DFT results

PBEsol run on Cs3SeO4H (space group P-43m) finished: me* = 0.70 m_e
WC run on ScRh₂NiB (space group P4/mmm, tetragonal) finished: density of states within about 0.2 eV of the Fermi energy = 0.067 states/eV per atom
PBEsol run on CoZnSi (space group P2₁/m, monoclinic) (remark: without LO-TO splitting) finished: ω_max(Γ) = 456 1/cm
LDA run on Ni₂AuCu (space group Cmmm, orthorhombic) finished: volume = 12.0 Å3/atom
PBEsol run on Mg₂CdZnTe₄ (space group P4̄m2, tetragonal) (remark: without LO-TO splitting) finished: ω_max(Γ) = 288 1/cm
PBEsol run on Nb₄Ti₃Mo₂ (space group P3̄m1, trigonal), with the lattice vectors of Nb₄W₃Mo₂ finished: density of states within about 0.2 eV of the Fermi energy = 1.445 states/eV per atom
r2SCAN run on PbCaS₂ (space group R3̄m, rhombohedral) (remark: without LO-TO splitting) finished: ω_max(Γ) = 255 1/cm
r2SCAN run on Cd₃HgSb₄As₄ (space group R3m, rhombohedral) finished: volume = 25.6 Å3/atom
HSE06 run on SrZn₂GaGe (space group I4mm, tetragonal) finished: bulk elastic modulus = 58 GPa
v2-sregTM run on gamma-MoC (space group P6̄m2, hexagonal), +2% equibiaxial strain in (101̄0) finished: density of states within about 0.2 eV of the Fermi energy = 0.214 states/eV per atom, mean carrier speed at the Fermi energy = 5.350 10⁵ m/s
rVV10 run on ZrTaSeTe3 (space group P3m1) finished: density of states within about 0.2 eV of the Fermi energy = 0.544 states/eV per atom
PET-OMat-S (machine-learned potential) run on C54 TiSi₂ (space group Fddd, orthorhombic), +2.4% axial strain along [001] at fixed cross-section finished: ΔE vs. the undeformed cell = 8.792 meV per atom, tension-positive uniaxial stress = 7.867 GPa
r2SCAN run on WMoGeSi3 (space group Amm2) finished: volume = 13.8 Å3/atom
HSE06 run on MnPtNi₂ (space group C2/m, monoclinic) finished: theoretical band gap = 0.00 eV
AM05 run on Hf₂InN (space group R3m, rhombohedral) (remark: doubtful: it includes the strain energy of another functional's geometry) finished: formation energy = -1.18 eV/atom
r2SCAN run on CoSb2-type IrN₂, +1.5% axial strain along [100] at fixed cross-section finished: lowest Γ-point phonon frequency excluding acoustic modes (imaginary reported as negative) = 172.6 1/cm
HSE06 run on Ca₄La₂AlInO₂ (space group I4/mmm, tetragonal) (remark: without LO-TO splitting) finished: ω_max(Γ) = 321 1/cm
HSE06 run on Hg₃Mg₄Se₇ (space group R3, rhombohedral) finished: calculated density = 5.375 g/cc, avg. NN distance rNN = 2.596 Å, unit-cell parameter a = 11.31 Å, c-axis length = 10.47 Å, mean Mg–neighbor distance (4 nearest neighbors) = 2.579 Å
MVS run on BaSrCaFeO₅ (space group Imm2, orthorhombic), at 8 GPa (remark: doubtful) finished: largest on-site spin moment = 3.408 Bohr magnetons
r2SCAN run on Zn₂GaNO₂ (space group Cmc2₁, orthorhombic) finished: me* = 0.18 m_e
HSE06 run on Bi₂O₂Te (space group I4/mmm, tetragonal), +3% axial strain along [001] at fixed cross-section (remark: without LO-TO splitting) finished: ω_max(Γ) = 394 1/cm
HSE06 run on VB₂ (space group R3̄m, rhombohedral) finished: density of states within about 0.2 eV of the Fermi energy = 0.136 states/eV per atom
MS-PBEl run on BaCaZnTe₃ (space group Cmcm, orthorhombic) finished: theoretical band gap = 1.72 eV
PBEsol run on GaAl₃As₂PSb (space group Pm, monoclinic) finished: formation energy = -0.31 eV/atom